Computed values

compound & space group & theory & E$_{f}$ [eV/atom] \\
\hline
CoCu3SnP10 & R3m & DFT (PBE) & -0.12 \\